Simulation summary

According to EV93, an atomically thin sheet of AsSeCl in #12 (1 layer) has an E_vac − E_CBM of 4.3 eV. At the HSE03 level, the (010) surface of Ag3MnF7 in Cm (10.6 Å film) (remark: doubtful: this k-mesh is coarse for a metal) shows an E_vac − E_CBM of 4.8 eV. According to r2SCAN+D3(BJ), an atomically thin sheet of Tl₂O₂ClBr in #25 (1 layer) (remark: doubtful) has an E_vac − E_CBM of 6.4 eV. At the DFT-HSE06 level, a (100) slab of In₂SeS in #31 (10.1 Å film) shows an E_vac − E_CBM of 4.0 eV. At the DFT-r2SCAN level, a (110) slab of Sr₂SiO₄ in #11 (7.7 Å film) shows an E_vac − E_CBM of 0.7 eV. According to DFT-HSE06, a (112̄0) slab of calcium hafnium nitride CaHfN₂ in #166 (11.4 Å film) has an E_vac − E_CBM of 1.9 eV. According to HISS+SOC, an atomically thin sheet of SiTe in #36 (2 layers) has an E_vac − E_CBM of 3.7 eV. At the HSE06+D3 level, an atomically thin sheet of KC₂N₅H₄O₆ in #1 (2 layers) (remark: doubtful) shows an E_vac − E_CBM of 3.2 eV.